Computed values

the gas-phase dissociative ionization e⁻ + GeFBr → GeF + Br⁺ + 2 e⁻
functional: ωB97M-V//ωB97X-D3(BJ)
remark: not checked against measurements
minimum energy thermochemically required for the reaction at 0 K: 15.23 eV

polar orthorhombic Hf<sub>0.75</sub>Zr<sub>0.25</sub>O<sub>2</sub> (S.G. 29, Pca21), 3.12% O site vacancies, uncompensated, zero stress, one Hf<sub>24</sub>Zr<sub>8</sub>O<sub>62</sub> SQS supercell, best unconstrained minimum-energy path found for switching 32 f.u.
functional: DFT (LDA)
remark: not checked against measurements; a path that begins at a vacancy wasn't tried
switching barrier E<sub>b</sub>: 52.6 meV per formula unit

gas-phase reaction Hf(NHtBu)(OMe)3 → Hf(OMe)3 + NHtBu
functional: a collision-limit estimate on PBE0-D3(BJ)
remark: not checked against measurements
log₁₀ of the upper-bound high-pressure-limit rate coefficient in s⁻¹ at 200 °C: -21.8
log₁₀ of the upper-bound high-pressure-limit rate coefficient in s⁻¹ at 300 °C: -14.1
log₁₀ of the upper-bound high-pressure-limit rate coefficient in s⁻¹ at 400 °C: -8.8

transfer of one hydrogen atom from CH<sub>3</sub>OH* to the surface, leaving CH<sub>2</sub>OH*, on Mo(110) initially covered with 2.3 Cp rings/nm², lateral cell area: 1.75 nm²
functional: rev-vdW-DF2
remark: this method missed its lab check on clean surfaces' barriers; the clean surface's cell may differ in width
E<sub>TS</sub>(covered) − E<sub>TS</sub>(clean), both relative to the gas phase: 0.15 eV

homogeneous gas reaction in which RhCl3 oxidatively adds NH3 to afford RhH(NH2)Cl3
functional: ωB97M-V//ωB97X-D3(BJ)
triplet-path quantum tunneling correction factor (Eckart method, highest TS, T = 100 °C): 2.3
triplet-path quantum tunneling correction factor (Eckart method, highest TS, T = 200 °C): 1.7
triplet-path quantum tunneling correction factor (Eckart method, highest TS, T = 300 °C): 1.4
triplet-path quantum tunneling correction factor (Eckart method, highest TS, T = 400 °C): 1.3

one F atom replacing one O atom in amorphous In-Ga oxide (In:Ga atomic ratio 3:1), relative to half a molecule each of F<sub>2</sub> and O<sub>2</sub>, electron chemical potential at the CBM, O site with original nearest neighbours Ga at 1.84, 1.98 Å and In at 2.24, 2.43 Å
functional: DFT (r2SCAN)
remark: a learned potential made the glass; not checked against measurements; one site in one model
formation energy of the defect in the +1 charge state: -1.11 eV

intermediate in the aqueous cleavage of the Si-O bond of Si(OSiH3)2(CH3)-OSiH3 (a cluster model of a low-k organosilicate) by HO2⁻ (keeping its O-O bond), 3 further explicit waters, etchant at 1 mol/L, associative path; at this point: adduct
functional: B3LYP-D4/C-PCM
r(Si–O_leaving): 1.694 Å

gas-phase dissociative ionization e⁻ + Ta(OEt)4 → Ta(OEt)3 + OEt⁺ (rearranged) + 2 e⁻
functional: ωB97M-V//ωB97X-D3(BJ)
remark: not checked against measurements
minimum energy thermochemically required for the reaction at 0 K: 10.00 eV